Computed values

Calculations on Mn4Fe2Pt2PdNi in I4mm, no. 107 with DFT (PBEsol) (remark: doubtful: the cell and its end members may not have kept one structure) yield an energy of mixing from Fe6Pt2PdNi and Mn6Pt2PdNi in the P4mm structure of 9.032 meV/atom. Calculations on P replacing N (next to 3 Nb and 3 Ti) in ZrTiNb2N4 in P3m1, no. 156 (1 out of 16) with vdW-DF3-opt1 yield a density of states within about 0.4 eV of the Fermi level of 0.353 states/eV per atom. With r2SCAN meta-GGA, we obtain for MgZn2S3 in Pmn21 a lattice constant a of 3.869 Å, a lattice constant b of 11.67 Å and a lattice constant c of 5.465 Å. With HSE06+D3, we obtain for an atomically thin sheet of Zr3S5Te in P31m, no. 157 (3-layer) an electron affinity of 5.00 eV. Calculations on a (001)-oriented Zr8CN2 surface in C2/m, no. 12 (d_slab = 4.9 Å) with HSE06 hybrid DFT yield a density of states within about 0.2 eV of the Fermi level of 0.729 states/eV per atom. With MACE-MPA-0 (machine-learned potential), we obtain for a neutral Br vacancy (site 2 of 2) in Na2PbMnBr6 in R3, no. 146 (supercell size: 30 atoms, reference: pure elements) a formation energy of 2.12 eV. Calculations on a (101)-oriented Tl2SeI4 surface in I4/mmm, no. 139 (d_slab = 5.9 Å) with DFT-LDA yield an electron affinity of 4.09 eV. With MS0, we obtain for a (110)-oriented Ti3WRu2 surface in P4/mmm, no. 123 (d_slab = 8.7 Å) a density of states within about 0.2 eV of the Fermi level of 0.984 states/eV per atom. Calculations on W replacing Mn in CrMnFeGa in F-43m, no. 216 (1 out of 8) with DFT (PBEsol) yield a lattice constant a of 5.655 Å, a mean distance from the doped site to its 8 nearest neighbours of 2.524 Å and a change in volume per atom of 1.977 %. With HSE06 hybrid DFT, we obtain for a neutral W antisite on the Mo site (site 2 of 3) in W7Mo5 in Cmmm, no. 65 (24-atom supercell) a density of states within about 0.4 eV of the Fermi level of 0.395 states/eV per atom. Calculations on ZrRhAl5 in P4/mmm, no. 123 with r2SCAN+SOC yield a formation energy of -0.69 eV/atom. Calculations on SmCo2Si2 in I4/mmm with PBEsol+SOC yield a density of states within about 0.2 eV of the Fermi level of 1.944 states/eV per atom, a largest spin moment on one atom of 5.255 μB and a largest orbital moment on one atom, in size of 1.786 μB. With PBE0-1/3, we obtain for Fr3MnO4 in Imm2 (remark: doubtful: the step to a band edge, which was taken from another method's bands, may not hold here) a calculated widest gap near the Fermi level of 4.951 eV and a calculated gap between filled and empty levels of 4.951 eV. With MACE-MPA-0 (machine-learned potential), we obtain for TaH2 in Fm-3m, no. 225 a volume of 7.8 Å³/atom. Calculations on a neutral Ni vacancy (site 1 of 2) in CoNi2Cu in I-4m2, no. 119 (36-atom supercell) with DFT (PBEsol) yield a density of states within about 0.4 eV of the Fermi level of 1.208 states/eV per atom, a spin polarisation near the Fermi level of -66.03 %, a net spin moment of the cell of 24.92 μB and a largest spin moment on one atom of 1.735 μB. Calculations on N substituting for O (4-fold site) in SrNi2As2O8 in R-3 (1 in 32) with DD-RSH-CAM yield a calculated widest gap near the Fermi level of 4.318 eV, a calculated gap between filled and empty levels of 4.318 eV, a net spin moment of the cell of 17 μB and a largest spin moment on one atom of 1.852 μB.